DFT results

Compound; Case; Functional; Remark; Result
V_O in a-Ga-Zn-O (Ga:Zn = 1:1); simulation cell of 162 atoms, sample ID 6; HISS + transition-state theory with r²SCAN prefactors; "a learned potential made the glass; not checked against measurements"; "Ea from an Arrhenius fit of the defect diffusivity over 100–400 °C, charge state +2 1.61 eV; log10 of the frequency factor D0 for diffusion in cm²/s, charge +2, 100–400 °C -2.3"
interstitial H in amorphous In-Ga-Zn oxide (In:Ga:Zn = 10:1:1); 177-atom sample no. 7; DD-PBE0 + transition-state theory with r²SCAN prefactors; "a learned potential made the glass; the activation energy is too high, to judge by measurements"; "Ea from an Arrhenius fit of the defect diffusivity over 100–400 °C, charge state +1 1.33 eV; log10 of the frequency factor D0 for diffusion in cm²/s, charge +1, 100–400 °C -0.4"
H_i in low-density a-InGaZnO4 (ρ = 4.75 g/cm³); average of all samples; HSE06 (relaxed in HSE06) + transition-state theory with r²SCAN prefactors; "a learned potential made the glass; the activation energy is too high, to judge by measurements"; Ea from an Arrhenius fit of the defect diffusivity over 100–400 °C, charge state +1 1.50 eV
V_O defect in amorphous In-Ga-Zn oxide, In/Ga/Zn = 1/4/1; simulation cell of 174 atoms, sample ID 4; r²SCAN + transition-state theory; "a learned potential made the glass; not checked against measurements"; "Ea from an Arrhenius fit of the defect diffusivity over 100–400 °C, charge state +2 0.88 eV; log10 of the frequency factor D0 for diffusion in cm²/s, charge +2, 100–400 °C -1.3"
hydrogen interstitial (H_i) in amorphous In-W oxide with In:W = 14:1; simulation cell of 156 atoms, sample ID 1; HISS + transition-state theory with r²SCAN prefactors; "a learned potential made the glass; the activation energy is too high, to judge by measurements"; "Ea from an Arrhenius fit of the defect diffusivity over 100–400 °C, charge state +1 1.48 eV; log10 of the frequency factor D0 for diffusion in cm²/s, charge +1, 100–400 °C -1.6"
hydrogen interstitial (H_i) in amorphous In-Zn oxide with In:Zn = 1:1; average of all samples; HSE06 + transition-state theory with r²SCAN prefactors; "a learned potential made the glass; the activation energy is too high, to judge by measurements"; Ea from an Arrhenius fit of the defect diffusivity over 100–400 °C, charge state +1 1.16 eV
V_O in a-In-Zn-O (In:Zn = 1:5); simulation cell of 150 atoms, sample ID 6; r²SCAN + transition-state theory; "a learned potential made the glass; not checked against measurements"; "Ea from an Arrhenius fit of the defect diffusivity over 100–400 °C, charge state +2 1.00 eV; log10 of the frequency factor D0 for diffusion in cm²/s, charge +2, 100–400 °C -2.0"
an O vacancy in amorphous In-Zn oxide (In:Zn = 1:2); 156-atom sample no. 4; r²SCAN + transition-state theory; "a learned potential made the glass; not checked against measurements"; "Ea from an Arrhenius fit of the defect diffusivity over 100–400 °C, charge state +2 1.03 eV; log10 of the frequency factor D0 for diffusion in cm²/s, charge +2, 100–400 °C -2.5"